Simulation summary

| Crystal | Symmetry | Case | Theory | Remark | Result |
|---|---|---|---|---|---|
| the gas-phase dissociation Zr(CH2Ph)Cl3 → ZrCl3 + CH2Ph | - | - | B2GP-PLYP-D3(BJ)//ωB97X-D3(BJ) | not checked against measurements; spin-contaminated | bond dissociation energy D_0 3.00 eV |
| gaseous Bi(SH)3⁺ | - | doublet, cation of: tris(sulfanyl)bismuth | ωB97X-D3(BJ) | - | zero point energy (ZPE) 0.787 eV; min. harmonic vib. freq. 86 1/cm; ω_max (harmonic) 2736 1/cm |
| a-GaZnO (Ga:Zn = 1:2) | - | O atom (bonded to 2 Ga and 1 Zn; 3.54 Å from the defect) at an O vacancy (charge +2; the missing O was bonded to 1 Ga and 2 Zn; nearest metals Zn at 2.1 Å, Ga at 2.5 Å, Zn at 2.5 Å, Ga at 2.6 Å and Ga at 3.7 Å) | HSE06 on r²SCAN geometries | such values missed their lab check; a learned potential made the glass | ¹⁷O quadrupolar coupling constant C_Q 5.06 MHz |
| defect complex V_O + 2 H near the heterointerface of an amorphous Al₂O₃ film on amorphous SiO₂ | - | in the amorphous Al₂O₃, 0.6 Å away from interface 1 | TASK | one site in one model; includes a wider rearrangement of the stack; the same calculation in HSE06 missed its lab check | +2/0 trap level above the valence band edge of amorphous Al₂O₃ 2.17 eV |
| Al-substituted polar orthorhombic ZrO₂ with Al on 6.25% of cation sites and 1.56% of the O sites vacant to compensate it | - | coherently strained (111) film, +2% biaxial, disorder represented by one Zr₃₀Al₂O₆₃ quasirandom cell, single ferroelectric domain, 1-axis long, 3-axis parallel to the fluorite-referenced polarization | r²SCAN | not checked against measurements | elastic stiffness C44 67 GPa; elastic stiffness C55 -10 GPa; elastic stiffness C66 71 GPa |
| clean (110) surface of tungsten | - | reaction Si(nPr)(OMe)3 → C6H15O3Si* + H* (by C-H scission; Si(nPr)(OMe)3 = trimethoxy(propyl)silane), at a gas pressure of 10 Pa, in a 1.13 nm² simulation cell | transition-state theory on optB88-vdW//r²SCAN+rVV10 | r2SCAN+rVV10 missed its lab check on sticking probabilities; other bonds change too; the adsorbed molecule has a nearly broken bond; with estimated vibrations | log10(r_net / s⁻¹) per site at 150 °C, competing reactions neglected 4.3; log10(r_net / s⁻¹) per site at 250 °C, competing reactions neglected 4.3; log10(r_net / s⁻¹) per site at 350 °C, competing reactions neglected 4.2; log10(r_net / s⁻¹) per site at 450 °C, competing reactions neglected 4.2 |
| F in place of one Ru atom 2.1 Å below the Ru(0001) surface | - | - | BEEF-vdW on rescaled rev-vdW-DF2 geometries | the same calculation in rev-vdW-DF2 missed its lab check on pure metals | reaction energy for substituting F for Ru, consuming HF(g) and yielding ½ H₂(g) and Ru(s) 4.31 eV; seg. energy (ref. like site at depth 4.2 Å, negative favors this site) 0.04 eV |
| zinc-blende Si₀.₅Ge₀.₅ | - | Si vacancy defect, an ordered alloy, charge -3, spin 1/2, about C2v symmetry, nucleus: Si with 4 Ge at 2.40 to 2.42 Å, 6.32 Å from the atom with the most spin, mean of 2 alike | HSE | - | local spin population from Voronoi analysis 0.017 electrons; s contribution to the site's PAW-sphere spin magnetisation 0.001 electrons; spin-up minus spin-down p occupation in the atom's PAW sphere 0.006 electrons |
| one Co atom on free-standing pristine monolayer 1H-WSe₂, at 2% biaxial tension | - | - | HSE06+rVV10 on r²SCAN+rVV10 geometries | not checked against measurements | ΔE‡ for passage through the sheet from the most stable site 1.10 eV |
| gas-phase ion-pair formation e⁻ + SiF3(SMe) → SiF2(SMe)⁺ + F⁻ + e⁻ | - | - | PBE0-D3(BJ)//ωB97X-D3(BJ) | not checked against measurements | thermochemical threshold Eth(0 K) 10.98 eV |
| O_i in amorphous InGaZnO₄ | - | at a site where it rests at charge 0 as a peroxide ion, with O bonded to Ga at 1.96 Å, Zn at 2.07 Å, In at 2.38 Å, and O bonded to Ga at 2.05 Å, Ga at 2.12 Å, In at 2.38 Å | HSE | a learned potential made the glass; not checked against measurements, and a related check on crystals missed; the RPA puts such levels lower in energy; one site in one model; includes a lasting rearrangement of the glass | (0/-2) transition level below the conduction band 1.10 eV |
| gas-phase dissociative electron attachment e⁻ + GeMeBr2 → GeBr2⁻ + CH3 | - | - | ωB97M-V//ωB97X-D3(BJ) | not checked against measurements | thermochemical threshold Eth(0 K) -0.33 eV |
| the gas-phase dissociative ionization e⁻ + GaH(AsH3) → Ga(AsH3) + H⁺ + 2 e⁻ | - | - | ωB97M-V//ωB97X-D3(BJ) | not checked against measurements | thermochemical threshold Eth(0 K) 16.31 eV |
| pair of neutral Mg and La atoms in vacuum | - | lowest potential curve found, separated-atom asymptote set to zero | scalar-relativistic r²SCAN | not checked against measurements | interaction energy at a separation of 0.6 Å 727.9 eV; interaction energy at a separation of 0.7 Å 439.8 eV; interaction energy at a separation of 0.8 Å 271.3 eV |
| t-phase ZrO₂ (P42/nmc) with 6.25% Er (cation-site basis) and 1.56% compensating O vacancies (O-site basis) | - | fully relaxed Zr₃₀Er₂O₆₃ supercell, one special quasi-random structure | r²SCAN | not checked against measurements | smallest of the three pseudocubic lattice parameters 5.107 angstrom; intermediate pseudocubic lattice parameter 5.113 angstrom; longest pseudocubic lattice parameter 5.205 angstrom |
| gas-phase dissociative ionization e⁻ + EtC≡CEt → CH3CH2CC⁺ (rearranged) + C2H5 + 2 e⁻ | - | parent molecule: 3-hexyne | r²SCAN-D4//ωB97X-D3(BJ) | - | thermochemical threshold Eth(0 K) 12.88 eV |
| alpha-Al₂O₃ | - | P atom occupying an Al lattice site, q = -2, P relaxed off-site, no electron–phonon scattering, defect density 1e20 cm⁻³ | HSE06 (partly with r²SCAN force constants) + T-matrix and Boltzmann transport | the same calculation in r2SCAN missed its lab check on dopants that give free carriers | average phonon-defect relaxation rate 1/τ at 2 THz, mass mismatch only 0.0016 ns⁻¹; average phonon-defect relaxation rate 1/τ at 3 THz, mass mismatch only 0.0091 ns⁻¹; average phonon-defect relaxation rate 1/τ at 4 THz, mass mismatch only 0.033 ns⁻¹; average phonon-defect relaxation rate 1/τ at 6 THz, mass mismatch only 0.30 ns⁻¹; average phonon-defect relaxation rate 1/τ at 8 THz, mass mismatch only 1.8 ns⁻¹; average phonon-defect relaxation rate 1/τ at 12 THz, mass mismatch only 2.4 ns⁻¹ |
| NH3 adsorbed on bare α-MoO3(010) | - | coverage 0.77 per nm², intact | r²SCAN+rVV10 | - | shortest non-bonded adsorbate N to surface Mo distance 3.54 angstrom; largest change in N–H bond distance upon adsorption 0.001 angstrom |
| a-GaZnO (Ga:Zn = 1:1) | - | O atom (neighbours Ga at 1.87 Å (which has 4 O), Ga at 1.89 Å (3 O), Ga at 1.93 Å (4 O); 2.81 Å from the defect) at an O vacancy (charge +1; the missing O was bonded to 2 Ga and 1 Zn; nearest metals Ga at 1.8 Å, Zn at 2.1 Å, Ga at 2.6 Å, Zn at 3.2 Å and Ga at 3.5 Å) | LAK on r²SCAN geometries | not checked against measurements; a learned potential made the glass; this form is never the stable one in HSE06 | oxygen-17 isotropic hyperfine coupling (HFC) -60.3 MHz; principal ¹⁷O hyperfine coupling constant of smallest magnitude -51.8 MHz; principal ¹⁷O hyperfine coupling constant of intermediate magnitude -51.9 MHz; largest-magnitude principal value of the ¹⁷O hyperfine tensor -77.2 MHz |
| V_O in a-In-Ga-Zn-O (In:Ga:Zn = 4:1:1) | - | structure 1, 174 atoms per cell, EF = EC, μ = ½E(O₂) | HISS | a learned potential made the glass; not checked against measurements | E_form (q = 0, most stable site) 2.79 eV |
| gaseous B(O)H | - | name: hydridooxoboron | CCSD(T)//ωB97X-D3(BJ) | not checked against measurements | ionisation energy (vertical) 13.65 eV; IP_ad 13.25 eV |
| TiN(001)/m-HfO₂(010)/TiN(001) stack | - | Hf atom (bonded to 5 O at 1.96 to 2.29 Å, 1 H at 2.07 Å and 1 N at 2.29 Å; bonded to the added H; 2.5 Å into the monoclinic HfO2(010) from the electrode's outer plane) at interstitial H (1.7 Å into the monoclinic HfO2(010) from the electrode's outer plane) in a stack | r²SCAN ΔSCF | atoms' shifts narrowly missed their lab check; one small model of the interface; the stack has a lower, rebuilt form; includes a wider rearrangement of the stack; atoms move off their sites; without the defect, a final state screened by an electron from the metal, up to 1 eV under the poorly screened one; a final state screened by an electron from the metal, up to 1 eV under the poorly screened one; the frozen core made Hf's shifts 21% too large in test molecules | Hf 4f core-level shift relative to the same atom in the defect-free structure 0.63 eV |
| decomposition of adsorbed SiHN(C(CH₃)(NCH(CH₃)₂))(CH(CH₃)₂) to adsorbed SiN(C(CH₃)(NCH(CH₃)₂))(CH(CH₃)₂) and an adsorbed hydrogen atom on the silicon-terminated (111) surface of CoSi₂ | - | - | harmonic transition-state theory on optB88-vdW//rev-vdW-DF2 | the same calculation in rev-vdW-DF2 missed its lab check on barriers | log10 k_fwd (s⁻¹) at 200 °C 2.7; log10 k_fwd (s⁻¹) at 300 °C 4.5; log10 k_fwd (s⁻¹) at 400 °C 5.8; base-10 logarithm of the per-site reverse rate constant in s⁻¹ at 300 °C and unit coverages 1.3 |
| AlHCl₂ adsorbed on the Rh(111) surface | - | - | detailed balance with unit sticking on rev-vdW-DF2 | this method missed its lab check on binding energies | log10(k_des/s⁻¹) at 200 °C -13.2; log10(k_des/s⁻¹) at 300 °C -8.1; log10(k_des/s⁻¹) at 400 °C -4.5 |
| dissociative electron ionisation of isolated InH₂(NH₂) (products: InH₂, NH₂⁺, 2 e⁻) | - | - | CCSD(T)//ωB97X-D3(BJ) | not checked against measurements | thermochemical threshold Eth(0 K) 14.44 eV |
| GaN | - | Li atom occupying a Ga lattice site, charge +1, spin 3/2, about Cs symmetry, nucleus: N with 3 Ga at 1.91 to 1.92 Å and 1 Li at 1.95 Å, 3.35 Å from the atom with the most spin | HSE | a lower, rearranged state exists; the ground state is unsure | ¹⁴N principal hyperfine coupling constant (smallest in magnitude) 1.22 MHz; intermediate-magnitude principal value of the ¹⁴N hyperfine tensor 1.48 MHz; principal ¹⁴N hyperfine coupling constant of largest magnitude 8.06 MHz; core contribution to A_iso(¹⁴N) -2.85 MHz |
| monoclinic HfO₂ | P2₁/c | Cd atom occupying a Hf lattice site, total spin moment of 1 μB in the -1 charge state and 0 μB in the -2 charge state | DD-r²SCAN | one charge is never the lowest (negative U) | configuration coordinate displacement ΔQ for the -1/-2 transition 3.31 amu^½ Å; largest atomic displacement between the -1 and -2 charge states 0.18 angstrom |
| S-loss channel forming WCl₄⁻ in DEA to gaseous WSCl₄ | - | - | CCSD(T)//ωB97X-D3(BJ) | not checked against measurements; a large triples correction | thermochemical threshold Eth(0 K) 1.84 eV |
| gaseous H2O | - | name: water | ωB97X-D3(BJ) | - | zero point energy (ZPE) 0.584 eV |
| amorphous TiO₂ with 4.1×10¹⁴ OH/cm² | - | reaction O-H* + Ti(NMe2)4 → O-Ti(NMe2)3* + HNMe2 (Ti(NMe2)4 = tetrakis(dimethylamido)titanium), at a gas pressure of 10 Pa, in a 1.46 nm² simulation cell | transition-state theory on ωB97M-V//r²SCAN+rVV10 | not checked against measurements; an upper limit; one patch of a glass that a learned potential made | lg(k_des/s⁻¹) for gaseous product desorption, T = 250 °C 12.9 |
| 5-layer stack of BN in Ab Bc Ca Ab Ba stacking | - | stacking written from the bottom layer up, anion sites capitalized | DFT-LDA | not checked against measurements; the LDA lacks long-range dispersion | interlayer adhesion energy per interface 10.19 meV/Å^2 |
| gaseous CF3CF=CHF | - | name: (Z)-1,2,3,3,3-pentafluoropropene | binary-encounter-Bethe (BEB) theory on Hartree-Fock orbitals with an ωB97M-V threshold | not checked against measurements | E(σ_max) for electron-impact ionization 118 eV |